Task: estimate the DFT-r2SCAN result for rock-salt RuH.
Answer: magnetic moment 0.00 μB per atom

Task: estimate the r²SCAN+rVV10 result for orthorhombic MgSiN2 (No. 33).
Answer: magnetic moment 0.00 μB per atom